Simulation summary

DFT (r2SCAN) gives the Zr6ZnSn(211) surface [Pm-3, cubic] (top layer 2 Zr, then Zr2ZnSn) a surface energy γ of 1.62 J/m2. DFT (r2SCAN) gives the XA-type Fe2CoSi(100) surface (top layer a half layer of FeSi, then FeCo) a surface energy γ of 2.69 J/m2. r2SCAN+U gives the NdNiB5O10(010) surface [P21/c, monoclinic] (top layer a half layer of O, then 2 B (out of NiB2O2), O, BO (out of BO2), O (out of BO2), NiO2 (out of NiB2O2), O, a half layer of O, NdB2, O, O, O, O, NdB2, 2 O, O, NiB2O2, O, BO2 and BO2) a surface energy γ of 1.16 J/m2. DFT (r2SCAN) predicts that the Nb3SiC(100) surface [Cmcm, orthorhombic] (top layer Nb3SiC, then Nb3SiC) has a surface energy γ of 3.07 J/m2.